Calculated properties

Within r²SCAN+U, WP₃O₉ (space group Cc) (T = 300 K) is found to have a lattice thermal conductivity of 1.1 W/(m K), an isotopically pure lattice thermal conductivity of 1.1 W/(m K), a lattice thermal diffusivity of 0.57 mm²/s and a heat capacity weighted anharmonic linewidth percent of frequency of 4.5. CsIrHF₆ (space group P1) was studied in r2SCAN meta-GGA, where its quadrupole coupling size (Ir) equals 592 MHz and its highest NQR line (Ir) equals 319 MHz. non-crystalline Fe–Nb–B (70 at.% Fe, 8 at.% Nb and 22 at.% B) was studied in r2SCAN meta-GGA (remark: a learned potential made the glass; the density missed its lab check), where its mean coordination by solid-angle shells equals 12.093 and its mean bond length by solid-angle shells equals 2.503 Å. Within r2SCAN meta-GGA, NiC₂N₄H₂ (space group Pnnm) is found to have a Curie temperature of 40 K, a spin wave stiffness of 41 meV Å² and an exchange stiffness of 0.37 pJ/m. Within HSE06 hybrid DFT, a Co-on-Si substitution in silicon-nitrogen-oxygen glass (40 at.% Si, 40 at.% N and 20 at.% O) (arithmetic mean over sites) (remark: this method missed its lab check in oxides; a learned potential made the glass; only 1 of 6 sites gave a value) is found to have a vertical level above valence band (charge 0 to +1) of -0.22 eV and a vertical level below conduction band (charge 0 to +1) of 4.84 eV. Pm-3m Sr3BiN(110) on P21/m ZrSe3(001) was studied in r²SCAN+rVV10 with HSE06 band edges (remark: this method missed its lab check), where its valence offset (film less substrate) equals 0.74 eV and its conduction offset (film less substrate) equals 0.38 eV. Within r²SCAN+rVV10, Ba₅AuP (space group P2₁/m) is found to have a field gradient Vzz (Au) of -14.8 ×10²¹ V/m², a field gradient's asymmetry (Au) of 0.24, a quadrupole coupling size (Au) of 195 MHz and a highest NQR line (Au) of 98.7 MHz. A F-on-O substitution next to a H interstitial in quartz-type GeO₂ was studied in HSE06 hybrid DFT (remark: F_O–H_i(-2) has rearranged away from the named sites; the host may rearrange around F_O–H_i(-2); at or just beyond a band edge in HSE06), where its transition level above valence band (0/-2) equals 5.64 eV and its transition level below conduction band (0/-2) equals -0.09 eV. Fe₇Co₂ (space group P3̄m1) was studied in r²SCAN + SOC, where its magnetic anisotropy constant equals 0.22 MJ/m³ and its magnetic anisotropy energy equals 0.016 meV per magnetic atom. Mg₂MoPt₉ (space group P4/mmm) was studied in r2SCAN meta-GGA, where its field gradient Vzz (Mo) equals 0.87 ×10²¹ V/m². Li₂NbO₃ (space group P1̄) was studied in r2SCAN meta-GGA, where its formation energy equals -2.5 eV/atom. Within r²SCAN with HSE06 band edges, a Cr-on-In substitution in In₂(CN₂)₃ (space group R3̄c) (in equilibrium with the host's decomposition products) (remark: further charges may be stable) is found to have a formation energy with Fermi level at valence band top (charge +1) of -0.03 eV and a formation energy with Fermi level at valence band top (charge 0) of 0.57 eV. Within r2SCAN meta-GGA, the 193Ir Mössbauer spectrum of Sc3IrGa3Ge2 (space group P-62m) is found to have a quadrupole splitting (Ir) of 0.64 mm/s, a field gradient Vzz (Ir) of 4.13 ×10²¹ V/m² and a field gradient's asymmetry (Ir) of 0.00. Within r2SCAN meta-GGA, La2Y3Ni2 (space group C2/m) is found to have a field gradient Vzz (La) of -10.0 ×10²¹ V/m², a field gradient's asymmetry (La) of 0.54, a quadrupole coupling size (La) of 49.9 MHz, a highest NQR line (La) of 10.4 MHz, a field gradient Vzz (Ni) of -5.12 ×10²¹ V/m² and a field gradient's asymmetry (Ni) of 0.86. Ca₄Al₆O₁₂S (space group I4̄3m) (T = 300 K) was studied in r2SCAN meta-GGA, where its median speed (heat carriers) equals 3.0 km/s. Within r2SCAN meta-GGA, MgTi₄SnC₂ (space group P6̄m2) is found to have a universal anisotropy index of 0.40. Within r2SCAN meta-GGA, MgIrNbO₆ (space group P4₂nm) is found to have a field gradient Vzz (Ir) of 25.0 ×10²¹ V/m² and a field gradient's asymmetry (Ir) of 0.22. non-crystalline Co–Cr–Hf (65 at.% Co, 23 at.% Cr and 12 at.% Hf) was studied in r2SCAN meta-GGA (remark: a learned potential made the glass), where its mean coordination by solid-angle shells equals 12.490 and its mean bond length by solid-angle shells equals 2.629 Å. Within r²SCAN+rVV10, Ba₄RhCl₃ (space group P2/c) is found to have a nearest neighbours (Ba–Rh) of 2.86 Å and a nearest neighbours (Ba–Cl) of 3.13 Å. Mobile holes (h⁺) in Ca₆GaN₅ (space group P6₃/mcm) was studied in r²SCAN + SOC (remark: The undoped crystal's own electrons and holes change the coefficient by 10 μV/K or more up to 10¹⁹ per cm³ at 900 K, and the second set's often at heavier doping and lower temperature too. Those values, of which some even have their sign reversed, hang on the gap, and on giving electrons and holes the same relaxation time. r2SCAN usually makes a gap too narrow), where its Seebeck coefficient at 900 K (doping 1e+18 per cm³) equals -327 μV/K. Within r²SCAN + SOC, Y₃Rh₉Sn₃Si₂ (space group P6̄2m) (remark: The undoped crystal's own electrons and holes change the coefficient by 10 μV/K or more up to 10²¹ per cm³ at 300 K, up to 10²¹ at 600 K and up to 10²¹ at 900 K, and the second set's often at heavier doping and lower temperature too. Those values, of which some even have their sign reversed, hang on the overlap, and on giving electrons and holes the same relaxation time. HSE06 gives these bands no gap) is found to have a undoped Seebeck coefficient (300 K) of -6 μV/K. Within r2SCAN meta-GGA, BaSr₃Ca₃ (space group R3̄) is found to have a states at the Fermi level per eV per atom of its element (Ba 5d) of 0.64, a states at the Fermi level per eV per atom of its element (Sr 4d) of 0.35 and a states at the Fermi level per eV per atom of its element (Ca 3d) of 0.26. Within r2SCAN meta-GGA, CaAlIrO6 (space group P-31c) is found to have a field gradient Vzz (Ir) of 9.95 ×10²¹ V/m², a field gradient's asymmetry (Ir) of 0.41, a quadrupole coupling size (Ir) of 196 MHz and a highest NQR line (Ir) of 101 MHz. Mg2VN3 (space group C2/c) was studied in r²SCAN shifted to the HSE06 gap, where its direct absorption at 589 nm equals 5.6 per μm.